Relaxed structures from a DFT study of AlCl3 adsorbed on Al/Rh-terminated RhAl(110) precovered with 3.0 CH2CHCH2 per nm²

They can include metastable forms and reference structures, such as a clean host or a free molecule. Learned potentials proposed many of the starting structures, and made any amorphous part.

A slab (Al33C9Cl3H15Rh32), relaxed in rev-vdW-DF2 with the first 32 atoms held:
92
Lattice="10.3569 0 0 -3.4523 9.7646 0 0 0 25" pbc="T T F"
Rh 0.863 1.221 6
Al 3.452 1.221 6
Rh 6.042 1.221 6
Al 8.631 1.221 6
Al 0 3.662 6
Rh 2.589 3.662 6
Al 5.178 3.662 6
Rh 7.768 3.662 6
Rh -0.863 6.103 6
Al 1.726 6.103 6
Rh 4.315 6.103 6
Al 6.905 6.103 6
Al -1.726 8.544 6
Rh 0.863 8.544 6
Al 3.452 8.544 6
Rh 6.042 8.544 6
Al 0 0 8.114
Rh 2.589 0 8.114
Al 5.178 0 8.114
Rh 7.768 0 8.114
Rh -0.863 2.441 8.114
Al 1.726 2.441 8.114
Rh 4.315 2.441 8.114
Al 6.905 2.441 8.114
Al -1.726 4.882 8.114
Rh 0.863 4.882 8.114
Al 3.452 4.882 8.114
Rh 6.042 4.882 8.114
Rh -2.589 7.324 8.114
Al 0 7.324 8.114
Rh 2.589 7.324 8.114
Al 5.179 7.324 8.114
Rh 0.857 1.234 10.231
Rh 6.058 1.211 10.182
Rh 2.579 3.671 10.194
Rh 7.77 3.657 10.229
Rh -0.879 6.106 10.174
Rh 4.308 6.098 10.219
Rh 0.883 8.538 10.219
Rh 6.049 8.537 10.169
Al 3.443 1.203 10.255
Al 8.639 1.226 10.254
Al 0.01 3.658 10.28
Al 5.184 3.659 10.26
Al 1.73 6.104 10.251
Al 6.899 6.091 10.251
Al 3.454 8.544 10.26
Al -1.715 8.556 10.254
Rh 7.819 0.037 12.335
Rh 4.288 2.372 12.31
Al -1.663 4.838 12.301
Rh 0.904 4.959 12.339
Al -0.058 7.325 12.276
Rh 7.741 7.293 12.328
Al 5.151 7.362 12.273
Al -3.397 9.715 12.294
Al 5.245 0.004 12.371
Al 6.834 2.437 12.351
Rh 9.486 2.402 12.436
Al 1.734 2.507 12.406
Al 3.506 4.811 12.356
Rh 6.067 4.896 12.418
Rh 2.613 7.312 12.417
Rh -0.845 9.753 12.35
C 8.374 0.185 14.449
C 0.794 5.707 14.406
C 9.412 1.21 14.498
C 7.154 5.658 14.506
C 2.129 6.268 14.517
C 7.517 7.059 14.482
C 9.121 2.591 14.614
C 5.831 5.165 14.616
C 2.411 7.649 14.612
H 0.081 0.895 14.744
Al 3.822 1.843 14.677
H 7.969 4.95 14.713
H 0.009 6.436 14.673
H 2.912 5.55 14.792
H 5.256 8.984 14.843
H 7.426 0.497 14.903
H 8.089 2.846 14.882
H 5.063 5.896 14.894
H -1.871 7.288 14.933
H 6.741 7.722 14.884
H 1.59 8.323 14.873
H 0.663 4.769 14.951
H 3.379 7.95 15.009
Cl -0.691 9.611 14.964
H -0.469 3.231 15.051
H 5.686 4.176 15.052
Cl 2.384 3.076 15.777
Cl 5.552 1.69 16.001

A slab (Al33C9Cl3H15Rh32), relaxed in rev-vdW-DF2 with the first 32 atoms held:
92
Lattice="10.3569 0 0 -3.4523 9.7646 0 0 0 25" pbc="T T F"
Rh 0.863 1.221 6
Al 3.452 1.221 6
Rh 6.042 1.221 6
Al 8.631 1.221 6
Al 0 3.662 6
Rh 2.589 3.662 6
Al 5.178 3.662 6
Rh 7.768 3.662 6
Rh -0.863 6.103 6
Al 1.726 6.103 6
Rh 4.315 6.103 6
Al 6.905 6.103 6
Al -1.726 8.544 6
Rh 0.863 8.544 6
Al 3.452 8.544 6
Rh 6.042 8.544 6
Al 0 0 8.114
Rh 2.589 0 8.114
Al 5.178 0 8.114
Rh 7.768 0 8.114
Rh -0.863 2.441 8.114
Al 1.726 2.441 8.114
Rh 4.315 2.441 8.114
Al 6.905 2.441 8.114
Al -1.726 4.882 8.114
Rh 0.863 4.882 8.114
Al 3.452 4.882 8.114
Rh 6.042 4.882 8.114
Rh -2.589 7.324 8.114
Al 0 7.324 8.114
Rh 2.589 7.324 8.114
Al 5.179 7.324 8.114
Rh 0.855 1.234 10.174
Rh 6.027 1.222 10.231
Rh 2.595 3.661 10.229
Rh 7.777 3.656 10.169
Rh -0.861 6.112 10.219
Rh 4.33 6.09 10.182
Rh 6.054 8.527 10.22
Rh 0.851 8.55 10.193
Al 3.459 1.212 10.28
Al 8.623 1.205 10.254
Al 0.01 3.671 10.251
Al 5.176 3.651 10.254
Al 1.731 6.099 10.26
Al 6.905 6.101 10.26
Al -1.726 8.539 10.251
Al 3.466 8.559 10.255
Al 10.337 0.053 12.277
Al 1.79 2.395 12.301
Al 6.971 2.405 12.295
Rh -0.842 2.475 12.328
Rh 6.023 4.819 12.335
Al 8.586 4.894 12.273
Rh 2.646 7.372 12.309
Rh -0.922 9.698 12.338
Rh 4.35 2.461 12.436
Rh 0.859 4.853 12.418
Al 3.433 4.95 12.352
Rh -2.57 7.303 12.418
Al 0.086 7.296 12.356
Al 5.197 7.258 12.371
Al 1.666 9.733 12.405
Rh 4.334 9.75 12.351
C 6.07 4.235 14.448
C -1.673 9.548 14.403
C -0.691 2.762 14.481
C 5.441 2.918 14.498
C 0.502 3.583 14.506
C -1.762 8.102 14.517
C 4.041 2.744 14.612
C 0.512 4.995 14.614
C 7.383 7.383 14.61
H 0.833 0.283 14.67
H 6.074 2.052 14.746
H 1.446 3.06 14.717
Al 2.986 7.989 14.678
H 7.093 4.235 14.841
H -0.827 7.6 14.797
H -0.575 1.773 14.93
H 8.778 3.264 14.885
H 3.463 3.636 14.879
H 5.465 5.027 14.904
H -0.44 5.465 14.886
H 6.476 7.938 14.866
H 2.62 0.217 14.95
H 3.685 1.81 15.048
H 7.414 6.37 15.008
Cl 4.511 9.657 14.967
H 1.389 5.47 15.053
Cl 1.34 8.926 15.777
Cl 3.708 6.403 15.994

A slab (Al33C9Cl3H15Rh32), relaxed in rev-vdW-DF2 with the first 32 atoms held:
92
Lattice="10.3569 0 0 -3.4523 9.7646 0 0 0 25" pbc="T T F"
Rh 0.863 1.221 6
Al 3.452 1.221 6
Rh 6.042 1.221 6
Al 8.631 1.221 6
Al 0 3.662 6
Rh 2.589 3.662 6
Al 5.178 3.662 6
Rh 7.768 3.662 6
Rh -0.863 6.103 6
Al 1.726 6.103 6
Rh 4.315 6.103 6
Al 6.905 6.103 6
Al -1.726 8.544 6
Rh 0.863 8.544 6
Al 3.452 8.544 6
Rh 6.042 8.544 6
Al 0 0 8.114
Rh 2.589 0 8.114
Al 5.178 0 8.114
Rh 7.768 0 8.114
Rh -0.863 2.441 8.114
Al 1.726 2.441 8.114
Rh 4.315 2.441 8.114
Al 6.905 2.441 8.114
Al -1.726 4.882 8.114
Rh 0.863 4.882 8.114
Al 3.452 4.882 8.114
Rh 6.042 4.882 8.114
Rh -2.589 7.324 8.114
Al 0 7.324 8.114
Rh 2.589 7.324 8.114
Al 5.179 7.324 8.114
Rh 0.85 1.231 10.186
Rh 6.051 1.208 10.223
Al 8.624 1.217 10.248
Rh 2.571 3.665 10.229
Rh 7.762 3.675 10.173
Rh -0.858 6.103 10.233
Rh 4.331 6.095 10.174
Rh 0.874 8.531 10.185
Rh 6.039 8.552 10.216
Al 3.465 1.238 10.253
Al 5.172 3.648 10.257
Al 0.002 3.656 10.279
Al 1.722 6.096 10.254
Al 6.913 6.112 10.252
Al -1.725 8.544 10.258
Al 3.445 8.54 10.26
Rh 2.635 0.058 12.305
Rh 9.427 2.37 12.337
Al 6.877 2.507 12.293
Al -1.682 4.839 12.309
Al 3.507 4.855 12.284
Rh 6.07 4.923 12.337
Rh 2.554 7.251 12.337
Al 5.123 7.355 12.269
Al -3.379 9.756 12.333
Al 1.662 2.413 12.395
Rh 4.32 2.441 12.352
Rh 0.878 4.9 12.436
Rh 7.761 7.32 12.411
Al -0.032 7.395 12.374
Al 1.733 9.701 12.371
Rh 4.313 9.756 12.417
C 8.726 2.143 14.412
C 2.666 6.541 14.425
C 8.58 0.698 14.514
C 6.257 5.203 14.496
C 1.973 5.251 14.485
C 6.509 6.626 14.475
C 7.337 0.036 14.609
C 0.568 5.146 14.616
C 7.774 7.243 14.628
H 5.63 7.282 14.603
Al 3.022 0.624 14.678
H 7.8 2.67 14.699
H 2.566 4.359 14.734
H 9.492 0.15 14.789
H 3.69 6.481 14.813
H 6.457 0.633 14.868
H 7.085 4.617 14.916
H 5.3 4.904 14.934
H 0.039 6.065 14.887
H 2.105 7.356 14.898
Cl 4.496 2.344 14.963
H -0.767 2.536 14.954
H 0.161 4.232 15.046
H -1.774 6.614 15.006
H -2.553 8.263 15.014
H 3.859 8.784 14.998
Cl 1.353 1.448 15.826
Cl 0.398 8.816 15.944

A slab (Al33C9Cl3H15Rh32), relaxed in rev-vdW-DF2 with the first 32 atoms held:
92
Lattice="10.3569 0 0 -3.4523 9.7646 0 0 0 25" pbc="T T F"
Rh 0.863 1.221 6
Al 3.452 1.221 6
Rh 6.042 1.221 6
Al 8.631 1.221 6
Al 0 3.662 6
Rh 2.589 3.662 6
Al 5.178 3.662 6
Rh 7.768 3.662 6
Rh -0.863 6.103 6
Al 1.726 6.103 6
Rh 4.315 6.103 6
Al 6.905 6.103 6
Al -1.726 8.544 6
Rh 0.863 8.544 6
Al 3.452 8.544 6
Rh 6.042 8.544 6
Al 0 0 8.114
Rh 2.589 0 8.114
Al 5.178 0 8.114
Rh 7.768 0 8.114
Rh -0.863 2.441 8.114
Al 1.726 2.441 8.114
Rh 4.315 2.441 8.114
Al 6.905 2.441 8.114
Al -1.726 4.882 8.114
Rh 0.863 4.882 8.114
Al 3.452 4.882 8.114
Rh 6.042 4.882 8.114
Rh -2.589 7.324 8.114
Al 0 7.324 8.114
Rh 2.589 7.324 8.114
Al 5.179 7.324 8.114
Rh 0.855 1.224 10.222
Rh 6.026 1.224 10.178
Rh 2.6 3.646 10.18
Rh 7.784 3.656 10.225
Rh -0.848 6.1 10.186
Rh 4.303 6.119 10.222
Al 6.894 6.089 10.248
Rh 0.866 8.537 10.226
Rh 6.03 8.557 10.179
Al 3.447 1.214 10.256
Al 8.631 1.227 10.252
Al -0.007 3.67 10.271
Al 5.188 3.675 10.259
Al 1.726 6.105 10.253
Al -1.725 8.548 10.255
Al 3.454 8.541 10.269
Rh 7.797 0.052 12.331
Rh 4.301 2.416 12.348
Al 1.663 2.486 12.29
Al 6.842 2.468 12.294
Al 3.489 4.845 12.28
Rh 0.904 4.939 12.335
Rh 6.043 4.9 12.345
Rh 7.73 7.282 12.301
Al 1.773 9.738 12.296
Al 6.927 9.699 12.347
Rh 2.594 0.018 12.398
Rh 9.463 2.423 12.43
Al -1.666 4.915 12.373
Al -0.078 7.338 12.377
Rh 2.573 7.303 12.427
Al 5.184 7.391 12.371
C 7.702 0.691 14.427
C 1.655 5.032 14.409
C 2.916 1.488 14.477
C 8.34 2.005 14.476
C 4.157 2.213 14.518
C 2.638 6.119 14.462
C 2.762 0.082 14.604
H 1.999 2.084 14.611
C -0.619 2.191 14.617
C 2.286 7.48 14.617
H 7.702 2.872 14.708
H 3.68 5.85 14.691
Al 7.434 6.8 14.7
H 6.677 0.698 14.814
H 2.059 4.089 14.794
H -0.037 1.309 14.907
H 4.998 1.651 14.942
H 4.102 3.222 14.934
H 0.702 5.281 14.89
H 1.252 7.687 14.91
H 4.844 9.66 14.89
H -0.272 3.138 15.034
Cl 6.134 4.941 14.966
H 3.032 8.159 15.031
H 0.182 9.299 14.972
H -1.633 9.483 15.016
Cl -1.175 6.299 15.906
Cl 6.395 8.249 15.96

A slab (Al33C9Cl3H15Rh32), relaxed in rev-vdW-DF2 with the first 32 atoms held:
92
Lattice="10.3569 0 0 -3.4523 9.7646 0 0 0 25" pbc="T T F"
Rh 0.863 1.221 6
Al 3.452 1.221 6
Rh 6.042 1.221 6
Al 8.631 1.221 6
Al 0 3.662 6
Rh 2.589 3.662 6
Al 5.178 3.662 6
Rh 7.768 3.662 6
Rh -0.863 6.103 6
Al 1.726 6.103 6
Rh 4.315 6.103 6
Al 6.905 6.103 6
Al -1.726 8.544 6
Rh 0.863 8.544 6
Al 3.452 8.544 6
Rh 6.042 8.544 6
Al 0 0 8.114
Rh 2.589 0 8.114
Al 5.178 0 8.114
Rh 7.768 0 8.114
Rh -0.863 2.441 8.114
Al 1.726 2.441 8.114
Rh 4.315 2.441 8.114
Al 6.905 2.441 8.114
Al -1.726 4.882 8.114
Rh 0.863 4.882 8.114
Al 3.452 4.882 8.114
Rh 6.042 4.882 8.114
Rh -2.589 7.324 8.114
Al 0 7.324 8.114
Rh 2.589 7.324 8.114
Al 5.179 7.324 8.114
Rh 0.847 1.226 10.185
Rh 6.051 1.204 10.229
Rh 2.573 3.666 10.223
Rh 7.754 3.673 10.174
Rh -0.855 6.103 10.216
Al 1.724 6.095 10.248
Rh 4.329 6.101 10.173
Rh 0.877 8.535 10.186
Rh 6.04 8.548 10.233
Al 3.464 1.238 10.253
Al 8.626 1.214 10.254
Al -0.002 3.653 10.26
Al 5.168 3.651 10.257
Al 6.91 6.114 10.251
Al -1.727 8.545 10.258
Al 3.447 8.543 10.279
Rh 2.628 0.062 12.306
Rh 9.436 2.383 12.336
Al 6.862 2.483 12.285
Al -1.679 4.838 12.27
Al 3.522 4.878 12.292
Rh 6.069 4.923 12.336
Rh 2.544 7.237 12.338
Al 5.123 7.35 12.309
Al -0.033 7.39 12.332
Rh 7.78 0.019 12.435
Al 1.662 2.426 12.372
Rh 4.313 2.445 12.352
Rh 0.855 4.875 12.417
Rh 7.767 7.314 12.412
Al 1.721 9.694 12.394
Al -3.375 9.757 12.373
C 8.72 2.247 14.424
C 2.558 6.501 14.412
C 7.744 1.155 14.486
C 6.264 5.2 14.496
C 1.245 5.881 14.513
C 7.529 5.899 14.475
C 1.036 4.488 14.609
H 8.434 5.281 14.602
C 7.704 7.296 14.63
C 4.675 9.564 14.614
Al 3.03 0.614 14.68
H 6.704 1.407 14.741
H 3.364 5.805 14.7
H 8.315 3.19 14.813
H 0.424 6.557 14.787
H -0.679 1.997 14.897
H 1.892 3.859 14.869
H 6.292 4.199 14.937
H 5.441 5.796 14.911
H 5.72 9.381 14.88
Cl 4.167 2.575 14.961
H 0.085 4.125 14.997
H 2.638 7.447 14.954
H -1.696 7.653 15.012
H 6.849 7.859 15.011
H 3.957 8.867 15.044
Cl 0.907 9.079 15.831
Cl 1.273 0.883 15.945

A slab (Al33C9Cl3H15Rh32), relaxed in rev-vdW-DF2 with the first 32 atoms held:
92
Lattice="10.3569 0 0 -3.4523 9.7646 0 0 0 25" pbc="T T F"
Rh 0.863 1.221 6
Al 3.452 1.221 6
Rh 6.042 1.221 6
Al 8.631 1.221 6
Al 0 3.662 6
Rh 2.589 3.662 6
Al 5.178 3.662 6
Rh 7.768 3.662 6
Rh -0.863 6.103 6
Al 1.726 6.103 6
Rh 4.315 6.103 6
Al 6.905 6.103 6
Al -1.726 8.544 6
Rh 0.863 8.544 6
Al 3.452 8.544 6
Rh 6.042 8.544 6
Al 0 0 8.114
Rh 2.589 0 8.114
Al 5.178 0 8.114
Rh 7.768 0 8.114
Rh -0.863 2.441 8.114
Al 1.726 2.441 8.114
Rh 4.315 2.441 8.114
Al 6.905 2.441 8.114
Al -1.726 4.882 8.114
Rh 0.863 4.882 8.114
Al 3.452 4.882 8.114
Rh 6.042 4.882 8.114
Rh -2.589 7.324 8.114
Al 0 7.324 8.114
Rh 2.589 7.324 8.114
Al 5.179 7.324 8.114
Rh 0.833 1.241 10.202
Al 3.454 1.227 10.234
Rh 6.069 1.198 10.179
Al 5.169 3.646 10.248
Rh 2.564 3.678 10.181
Rh 7.77 3.658 10.204
Rh -0.872 6.105 10.197
Rh 4.308 6.108 10.207
Rh 0.895 8.528 10.198
Rh 6.054 8.537 10.198
Al 8.635 1.223 10.266
Al 0.007 3.652 10.287
Al 1.734 6.109 10.271
Al 6.909 6.104 10.268
Al -1.718 8.55 10.253
Al 3.447 8.537 10.285
Rh 2.617 0.016 12.237
Rh 4.308 2.42 12.242
Al 6.832 2.457 12.323
Al -1.659 4.845 12.308
Al 3.523 4.811 12.326
Al 5.148 7.35 12.296
Al -0.046 7.361 12.29
Al -3.369 9.735 12.322
Al 5.184 0.038 12.408
Rh 7.815 0.018 12.362
Al 1.754 2.436 12.426
Rh 9.471 2.415 12.433
Rh 0.903 4.914 12.364
Rh 6.076 4.911 12.364
Rh 2.574 7.283 12.429
Rh 7.765 7.297 12.426
C 8.057 0.357 14.515
C 9.205 1.245 14.537
C 1.127 5.235 14.527
C 6.27 5.302 14.507
C 2.25 6.14 14.537
C 7.496 6.087 14.506
C 9.119 2.655 14.616
C 7.555 7.498 14.631
H -1.929 5.535 14.707
H 3.234 5.698 14.749
C 2.123 7.55 14.746
H 2.988 8.223 14.673
H -0.174 0.795 14.763
H 1.129 8.013 14.761
H 7.142 0.81 14.918
H 8.138 3.071 14.872
H 0.209 5.67 14.942
H 5.412 5.859 14.903
H 6.635 8.002 14.943
H -0.396 3.201 15.037
H 1.35 4.259 14.97
H 6.352 4.327 14.997
H -1.89 7.95 15.024
H 4.805 9.157 14.996
Al 2.367 7.807 16.903
Cl 5.393 0.122 17.067
Cl 4.413 7.263 17.195
Cl 0.911 6.526 17.758
